Computed values

When the Co_Ti defect in β-Ti3Au (1 in every 24 substituted) is calculated with DFT (r2SCAN), the cell length a is 5.061 angstrom, the doped-site bond distance d_avg, averaged over the 14 nearest neighbours is 2.905 angstrom and the change in cell volume per atom is -1.335 %.

When CaPdSeO6 in P312 is calculated with hybrid DFT (HSE06), the cell length a is 4.968 angstrom, the c-axis length is 5.049 angstrom, the density is 4.947 g/cm³, the average nearest-neighbour interatomic distance is 1.875 angstrom and the Se–neighbour distance averaged over the 6 closest atoms is 1.792 angstrom.

When the Ti_Ru defect in ruthenium diboride in Pmmn (1 in every 8 substituted) is calculated with DFT (r2SCAN), the cell length a is 2.886 angstrom, the unit-cell parameter b is 4.609 angstrom, the c-axis length is 4.057 angstrom, the doped-site bond distance d_avg, averaged over the 8 nearest neighbours is 2.227 angstrom and the change in cell volume per atom is 0.197 %.

We ran DFT (r2SCAN) on C3 Si5 in P3m1 and found that its cell length a is 3.196 angstrom, its c-axis length is 11.07 angstrom, its density is 2.993 g/cm³, its average nearest-neighbour interatomic distance is 1.904 angstrom and its smallest interatomic separation is 1.888 angstrom.

When the C_As defect (site 3 of 4) in As3 Ga2 In1 in Pmm2 (16.7% C substitution) is calculated with DFT (r2SCAN), the cell length a is 3.865 angstrom, the unit-cell parameter b is 12.10 angstrom, the c-axis length is 5.716 angstrom, the doped-site bond distance d_avg, averaged over the 4 nearest neighbours is 2.091 angstrom and the change in cell volume per atom is -9.450 %.

We ran DFT (r2SCAN) on titanium disulfide in P4_2/mnm and found that its cell length a is 5.865 angstrom, its c-axis length is 3.423 angstrom, its density is 3.158 g/cm³, its average nearest-neighbour interatomic distance is 2.369 angstrom and its Ti–neighbour distance averaged over the 6 closest atoms is 2.416 angstrom. Experiment gives TiS2 (P-3m1) a density of 3.22 g/cm³ (approximate).

When the Ga_Al defect (site 4 of 4) in Ag2 Al9 Ti1 in P4/mmm (5.56% Ga substitution) is calculated with DFT (r2SCAN), the cell length a is 3.964 angstrom, the c-axis length is 12.39 angstrom, the doped-site bond distance d_avg, averaged over the 12 nearest neighbours is 2.868 angstrom and the change in cell volume per atom is 0.162 %.

We ran r2SCAN+rVV10 on TiMn2S6 in C2/m and found that its cell length a is 14.96 angstrom, its unit-cell parameter b is 3.373 angstrom, its c-axis length is 7.071 angstrom, its density is 3.403 g/cm³, its average nearest-neighbour interatomic distance is 2.347 angstrom and its lattice parameter β (conventional cell) is 106.8 deg.